Q: What does SevenNet-0 (machine-learned potential) give for a (001)-oriented MnSi2 surface (I4/mmm) (7.3 Å film)?
A: The surface energy per unit area is 1.39 J/m².

Task: estimate the PET-OMat-S (machine-learned potential) result for a (11-20)-oriented Al3Cu2Ni2 surface (R3m) (5.4 Å film).
Answer: surface energy per unit area 1.38 J/m²

Q: What does HSE06 give for a (100)-oriented InAg2 surface (Pnma) (11.9 Å film) (remark: doubtful: it includes the strain energy of another functional's geometry)?
A: The surface energy per unit area is 0.79 J/m².

Task: estimate the LDA result for a (11-20)-oriented TaHfB4 surface (P6/mmm) (9.3 Å film) (remark: doubtful: it includes the strain energy of another functional's geometry).
Answer: surface energy per unit area 3.34 J/m²

Task: estimate the MACE-MPA-0 (machine-learned potential) result for a (100)-oriented Ni2Pt6Nb surface (C2/m) (5.5 Å film).
Answer: surface energy per unit area 1.73 J/m²

Task: estimate the PET-MAD-S 1.6 (machine-learned potential) result for a (10-11)-oriented Sn6V6Hf surface (P6/mmm) (8.3 Å film).
Answer: surface energy per unit area 1.52 J/m²

Task: estimate the PBEsol result for a (110)-oriented Ti2La2O7 surface (C2/m) (5.8 Å film).
Answer: surface energy per unit area 0.85 J/m²

Task: estimate the PBEsol result for a (100)-oriented GaIr2LaGe surface (P4/nmm) (6.3 Å film).
Answer: surface energy per unit area 1.54 J/m²

Task: estimate the HSE06 result for a (11-20)-oriented Cu2SrBaSi2 surface (P-3m1) (8.2 Å film) (remark: doubtful: it includes the strain energy of another functional's geometry).
Answer: surface energy per unit area 0.86 J/m²

Task: estimate the PBEsol result for the (001) surface of Zn2SiF8 (C2/m) (8.5 Å film).
Answer: surface energy per unit area 0.13 J/m²

Q: What does PBEsol give for a (0001)-oriented Zn3Au2 surface (P-3m1) (10.6 Å film)?
A: The surface energy per unit area is 1.07 J/m².

Q: What does PBEsol give for the (100) surface of BaIn2Ga2 (I4/mmm) (4.7 Å film)?
A: The surface energy per unit area is 0.71 J/m².

Task: estimate the HISS result for a (110)-oriented TiS surface (I41md) (11.3 Å film) (remark: doubtful: it includes the strain energy of another functional's geometry).
Answer: surface energy per unit area 1.52 J/m²

Task: estimate the PBEsol result for the (101) surface of PdS (P42/mmc) (15.1 Å film).
Answer: surface energy per unit area 0.73 J/m²

Task: estimate the r2SCAN+D3(BJ) result for a (101)-oriented YB2C2 surface (I4/mcm) (12.7 Å film).
Answer: surface energy per unit area 1.98 J/m²

Q: What does r2SCAN give for a (10-11)-oriented Co5Ge3 surface (P63/mcm) (9.3 Å film)?
A: The surface energy per unit area is 1.46 J/m².